{"compound": "one Li atom on free-standing monolayer 1H-MoS2 with two S vacancies, one in each face and as close as they can be, at 2% biaxial tension", "method": "HSE06+rVV10 on r2SCAN+rVV10 geometries", "remark": "the same calculation in r2SCAN+rVV10 missed its lab check; the path crosses beside the opening", "saddle-point energy for permeation relative to the free atom [eV]": 1.06, "energy difference between the penetration transition state and an adatom on the pristine sheet, positive if the transition state is higher [eV]": 3.35}
{"compound": "amorphous In-Ga-Zn oxide (In:Ga:Zn = 1:3:2)", "system": "O atom (bonded to 1 In, 1 Ga and 1 Zn at 1.87 to 2.07 Å), defect-free, quenched sample 2", "method": "LAK on r2SCAN geometries", "remark": "such values missed their lab check; a learned potential made the glass", "C_Q(¹⁷O) [MHz]": 2.50}
{"compound": "GeH4 adsorbed on bare monoclinic ZrO2(-111)", "system": "coverage 0.75 per nm², intact", "method": "RPBE-D3//r2SCAN+rVV10", "remark": "not checked against measurements", "E_slab+ads − E_slab − E_ads,free [eV]": -0.39}
{"compound": "titanium disilicide", "space_group": "Fddd", "system": "Li substitutional on Si (Li(Si))", "method": "DFT (r2SCAN)", "Bader charge on Li [e]": 0.83, "μ(Li) [μB]": 0.0, "relaxation volume [Å³]": 4.3, "shortest lithium-silicon distance [angstrom]": 2.54, "shortest lithium-titanium distance [angstrom]": 2.61}
{"compound": "bismuth adatom on free-standing monolayer hexagonal BN", "method": "rev-vdW-DF2", "remark": "not checked against measurements", "binding energy of the free neutral atom to the sheet (positive if bound) [eV]": 0.18}
{"compound": "reaction HCN(g) + e⁻ → CH⁺(g) + N(g) + 2e⁻", "system": "parent molecule: hydrogen cyanide", "method": "B2GP-PLYP-D3(BJ)//ωB97X-D3(BJ)", "remark": "this method's mean absolute error is over its lab check's limit", "0 K thermochemical limit for the reaction [eV]": 20.39}
{"compound": "amorphous hydrogenated silicon carbonitride (a-SiCN:H) containing 21 at.% hydrogen (Si46N32C26H28 model)", "system": "one Ne atom", "method": "transition-state theory on PBE0-D3(BJ) on r2SCAN+rVV10 geometries", "remark": "not checked against measurements; the glass is a bond-switching model; uncertain by an order of magnitude or more; a real film may be far more permeable; in some cells the top is approximate, as no saddle converged", "common logarithm of the infinite-dilution permeability in mol m⁻¹ s⁻¹ Pa⁻¹ at T = 25 °C (median of 5 supercells)": -31.7, "common logarithm of the infinite-dilution permeability in mol m⁻¹ s⁻¹ Pa⁻¹ at T = 200 °C (median of 5 supercells)": -25.1, "common logarithm of the infinite-dilution permeability in mol m⁻¹ s⁻¹ Pa⁻¹ at T = 400 °C (median of 5 supercells)": -21.8}
{"compound": "monoclinic hafnium(IV) oxide", "space_group": "P2_1/c", "system": "vacancy–Zr defect pair (V(O)–Zr(Hf)), charge +2, on the O site with 3 Hf at 2.04 to 2.14 Å", "method": "DFT (r2SCAN)", "remark": "such values missed their lab check", "O 1s binding energy shift from the defect-free crystal in the initial-state approximation, for one atom 3.1 Å from the defect centre (lower value of 2 site types at this distance) [eV]": 0.42, "initial-state chemical shift of the oxygen 1s binding energy, referenced to the perfect lattice, for the atom with the higher value of 2 distinct kinds lying 3.1 Å from the centre of the defect [eV]": 0.60, "O 1s binding energy shift from the defect-free crystal in the initial-state approximation, for one atom 3.2 Å from the defect centre (lower value of 2 site types at this distance) [eV]": 0.56, "initial-state chemical shift of the oxygen 1s binding energy, referenced to the perfect lattice, for the atom with the higher value of 2 distinct kinds lying 3.2 Å from the centre of the defect [eV]": 0.93, "O 1s XPS binding energy shift from the pristine host (initial-state approximation, one atom 3.3 Å away from the defect center) [eV]": 0.39, "O 1s XPS binding energy shift from the pristine host (initial-state approximation, one atom 4.2 Å away from the defect center) [eV]": 0.34}
{"compound": "the gas-phase reaction SiH3OCH(CH2N(CH3)2)(CH3) → CH3N(CH3)CH2C(CH3)O + SiH4", "method": "transition-state theory on r2SCAN-D4//PBE0-D3(BJ) with Lindemann falloff", "remark": "the same calculation in ωB97M-V missed its lab check on main-group rates", "log10 of the rate constant in s⁻¹ at 300 °C in 100 Pa of N2": -8.8}
{"compound": "an adlayer of atomic H on Ni(111)", "system": "0.85 nm² cell", "method": "RPBE//rev-vdW-DF2", "remark": "not checked against measurements", "integral formation energy per adsorbate at 16.5 nm⁻², referred to gaseous H2 [eV]": -0.37, "integral formation energy per adsorbate at 18.9 nm⁻², referred to gaseous H2 [eV]": -0.36, "integral formation energy per adsorbate at 23.6 nm⁻², referred to gaseous H2 [eV]": -0.23}
{"compound": "diamond cubic Si", "space_group": "Fd-3m", "system": "Ir on Si's site, charge +1", "method": "r2SCAN + T-matrix", "remark": "not checked against measurements", "resonant frequency of phonon–defect scattering [THz]": 2.3}
{"compound": "InP", "space_group": "F-43m", "system": "Bi on P's site at the coherent twin boundary on (111), a rotation twin, charge 0", "method": "HSE06 on r2SCAN geometries (VASP)", "remark": "not checked against measurements", "ΔE_seg (site adjacent to the fault plane, nearest position, negative = segregation favored) [eV]": -0.006}
{"compound": "single substitutional Ti impurity in the surface plane of Ta(110)", "method": "rev-vdW-DF2", "remark": "this method missed its lab check on pure metals", "Ti-for-Ta substitution energy vs. solid titanium and tantalum [eV]": -0.19, "segregation energy relative to the equivalent site 4.6 Å below the surface (negative if this site is favored) [eV]": -0.35}
{"compound": "reaction Al(CH3)3F* → Al(CH3)3* + F* on Al-terminated RuAl(100) precovered with 16.7 F per nm²", "system": "1.07 nm² cell", "method": "rev-vdW-DF2", "remark": "this method missed its lab check on clean surfaces' barriers; the surface itself rearranges; an adsorbed state may be short-lived; the barrier may be far too high, as the path may not begin at the reactant's lowest pose; the saddle has no imaginary mode on a rigid slab; the layer rearranges into a higher form than its reference, and a lower one may exist; the search may have missed a lower arrangement of the layer", "activation energy from the adsorbed reactant [eV]": 0.68, "reverse activation barrier from the separately adsorbed products [eV]": 0.59}
{"compound": "the gas-phase dissociative electron attachment e⁻ + TaHF4 → TaHF3 + F⁻", "method": "ωB97M-V//ωB97X-D3(BJ)", "remark": "not checked against measurements", "0 K thermochemical limit for the reaction [eV]": 2.68}
{"compound": "uncovered Rh(111) surface", "system": "reaction MoO2Cl* → MoO2* + Cl* (further dissociation; following MoO2Cl2 → MoO2Cl* + Cl*; the grafted Mo is bonded to three Rh of the surface), 0.99 nm² cell", "method": "r2SCAN+rVV10", "remark": "r2SCAN+rVV10's magnetism here may be an artefact", "zero-point energy correction to the activation energy [eV]": -0.02, "difference in zero-point energy between products and reactants (products minus reactants) [eV]": -0.01}
{"compound": "a-InZnO (In:Zn = 2:1)", "system": "H atom (neighbours Zn at 1.61 Å (which has 3 O), Zn at 1.74 Å (4 O); nearest O at 2.57 and 2.63 Å) at interstitial H (charge -1; as H on metal; nearest metals Zn at 1.6 Å, Zn at 1.7 Å, In at 3.0 Å, Zn at 3.3 Å and In at 3.4 Å)", "method": "LAK on r2SCAN geometries", "remark": "such values missed their lab check, which had only other elements; a learned potential made the glass; usually not the lowest form at this charge", "²H QCC (C_Q) [MHz]": 0.055, "electric field gradient asymmetry parameter": 0.60}
{"compound": "Cu2Al3", "space_group": "P-3m1", "system": "off-center O on the Cu site", "method": "LAK + defect scattering theory", "remark": "not checked against measurements; another form has nearly the same energy", "direction-averaged residual resistivity per atomic percent in the dilute limit [μΩ cm per at.%]": 25.6}
{"compound": "initially bare TiN(100), after adsorbing 2.8 Cl per nm²", "system": "0.71 nm² cell", "method": "r2SCAN+rVV10", "mean QTAIM (Bader) atomic charge of added Cl bonded to 1 Ti [e]": -0.65, "average Cl–Ti distance for added Cl with 1 bonded Ti neighbours [angstrom]": 2.296}
{"compound": "a free-standing (111) film of 4 cation layers cut from monoclinic (P21/c) Hf0.5Zr0.5O2", "system": "Hf and Zr in alternate planes, bare", "method": "r2SCAN+rVV10", "remark": "the same calculation in HSE06 missed its lab check; the k-mesh can miss a band edge", "ionisation energy from the bulk band edge (mean of both faces) [eV]": 7.29}
{"compound": "gas-phase reaction Ta(NEt)Et3 → Ta(NEt)Et2 + Et", "method": "PBE0-D3(BJ)", "d_reactant(Ta-C), leaving ligand [angstrom]": 2.158, "total bond order to the leaving ligand (Wiberg-Mayer analysis)": 0.85, "relaxed force constant of the bond that breaks [N/m]": 208, "QTAIM charge of the leaving ligand in the reactant [e]": -0.50, "De (frozen fragment geometries) [kJ mol⁻¹]": 364}
{"compound": "bulk SiGe (F-43m) in which P substitutes for 6.25% of the Si (N_P = 1.5×10²¹ cm⁻³)", "system": "ordered alloy, periodic array of neutral dopants, at the undoped r2SCAN lattice, no spin-orbit coupling", "method": "DFT (r2SCAN)", "remark": "the same calculation in HSE06 missed its lab check", "calculated shift in bandgap energy from the undoped to the doped crystal (host-like band edges) [eV]": 0.006}
{"compound": "Sr in place of Hf at the 180° domain wall on (010) in polar orthorhombic (Pca21) HfO2", "system": "with the tetragonal pattern kept and the polar layers in register, charge -2, defect at (0, 0, 0) of the non-polar parent's cell, one defect per 53 Å² of wall", "method": "HSE06 on r2SCAN+rVV10 geometries", "remark": "not checked against measurements; uncorrected for its images' field, which can attract the wall", "abs(E_domain 1 − E_domain 2) of the defect [eV]": 0.003}
{"compound": "single Cu atom adsorbed on the Ru(0001) surface at a biaxial tensile strain of 1.5%", "method": "r2SCAN+rVV10", "shortest distance to an Ru atom at the transition state of the lowest-barrier hop [angstrom]": 2.43, "perpendicular height at the transition state for the most favourable hop, referenced to the clean surface's highest atom [angstrom]": 1.95, "QTAIM (Bader) charge at the saddle point of the lowest-barrier hop [e]": 0.06, "abs(ms) of the adatom from Hirshfeld partitioning, saddle point of the lowest-barrier hop [μB]": 0.00}
{"compound": "reaction MoCp(CO)2(NO)* + H* → Mo(CO)2(NO)* + CpH* on Mo(110) precovered with 4.6 H per nm²", "system": "1.75 nm² cell", "method": "optB88-vdW//rev-vdW-DF2", "remark": "the same calculation in rev-vdW-DF2 missed its lab check on clean surfaces' barriers; the barrier may be too high, as the path starts above the reactants' lowest state; the path may rise further; only an estimate, as no saddle converged; further bonds break past the saddle", "ΔE‡ from the separately adsorbed reactants [eV]": 3.35}
{"compound": "gaseous TiH3(SH)", "system": "name: trihydrido(sulfanyl)titanium", "method": "ωB97X-D3(BJ)", "Ti Hirshfeld charge [e]": 0.48, "Hirshfeld partial charge of each terminal H ligand at the Ti center [e]": -0.14, "total Hirshfeld charge of the mercapto group [e]": -0.07}
{"compound": "Mg2TiIr5B2", "space_group": "P4/mbm", "system": "r2SCAN structure", "method": "PBEsol + Boltzmann transport with a constant mean free path", "remark": "the same calculation in r2SCAN missed its lab check; the mean Hall coefficient's sign depends on the scattering that is assumed; so anisotropic that a polycrystal's value can lie far from the mean", "ordinary Hall coefficient for B ∥ a and ωcτ ≪ 1 at 295 K (RH < 0 for electrons) [×10⁻¹⁰ m³/C]": 5.40, "normal Hall coefficient at 295 K in a weak magnetic field parallel to c (negative for n-type conduction) [×10⁻¹⁰ m³/C]": -5.20, "ordinary RH at 295 K (low-field limit, directional average, negative if electron-like) [×10⁻¹⁰ m³/C]": 1.87}
{"compound": "loss of Br⁻ from RuCl3Br on gas-phase electron attachment to leave neutral RuCl3", "method": "PBE0-D3(BJ)//ωB97X-D3(BJ)", "remark": "not checked against measurements; a ground state's spin is unsure", "0 K thermochemical limit for the reaction [eV]": -1.28}
{"compound": "low-density a-InGaZnO4 model with ρ = 4.75 g·cm⁻³", "system": "O atom (bonded to 2 In and 2 Zn; 3.35 Å from the defect) at interstitial H (charge -1; as a hydroxyl; nearest metals In at 2.5 Å, Zn at 2.5 Å, In at 2.8 Å, Ga at 2.9 Å and In at 3.0 Å)", "method": "DFT (r2SCAN)", "remark": "not checked against measurements; a learned potential made the glass; metals trap two of the electrons, and in HSE06 such forms are almost never as stable as charge +1; without the cell's charged background, about 0.2 eV higher per unit of positive charge; with the core hole its sign may differ", "initial-state O 1s core-level shift (CLS) from the mean O binding energy in the defect-free film [eV]": 0.15, "initial-state O 1s core-level shift (CLS) from the same atom's binding energy in the pristine structure [eV]": -0.06}
{"compound": "β-trisilicon tetranitride", "system": "S substitutional on N (S(N)), in its lowest form at each charge", "method": "DD-r2SCAN", "remark": "not checked against measurements", "lowest eigenvalue of the elastic dipole tensor in charge state -3, with the Fermi level at the VBM (positive for lattice expansion) [eV]": -9.9, "intermediate principal component of the defect elastic dipole in charge state -3, Fermi energy at the valence-band maximum, positive for a defect that expands the host [eV]": -0.1, "highest principal component of the elastic dipole tensor, P_max (charge state -3, Fermi level at the valence band maximum, positive for expansion of the host) [eV]": 24.6}
{"compound": "pair of neutral Sn and Ir atoms in vacuum", "system": "lowest electronic state found, relative to the separate atoms", "method": "scalar-relativistic r2SCAN", "remark": "not checked against measurements; lacks spin-orbit coupling, which matters here", "pair potential V(r) at r = 1.8 Å [eV]": 4.835, "pair potential V(r) at r = 2 Å [eV]": -1.406, "pair potential V(r) at r = 2.2 Å [eV]": -3.624}
{"compound": "gas-phase reaction ZrCp(NMe2)3 → Zr(NMe2)3 + Cp", "method": "ωB97M-V//PBE0-D3(BJ)", "remark": "not checked against measurements", "bond dissociation enthalpy at 298 K [kJ mol⁻¹]": 412.0, "Gibbs free energy change of the reaction at 298 K and 1 bar [kJ mol⁻¹]": 351, "Gibbs free energy change of the reaction at 500 K and 1 bar [kJ mol⁻¹]": 309, "Gibbs free energy change of the reaction at 700 K and 1 bar [kJ mol⁻¹]": 269}